First-principles data

formula, system, functional, remark, segregation energy relative to a substitutional site in bulk Ir (negative = favorable segregation) [eV]
"interfacial Mg in the Ir(111)/Ta-TaN(0001) coincidence interface (Ta-terminated TaN, WC structure type)", "substituting at the most open Ir lattice site, areal density one solute per 1.02 nm², 16:13 cell matching, rotation angle 13.9°, TaN in-plane strains of 2.7% and 2.7%", r2SCAN meta-GGA, "not checked against measurements; an idealized interface, with no sites tried inside the TaN", 0.75
Ag solute atom at the Σ3 (112) symmetric tilt grain boundary about [1-10] in fcc Ir, "one solute per 0.72 nm² of GB, occupying the Ir site that is most compressed", r2SCAN meta-GGA, this method missed its lab check, 0.16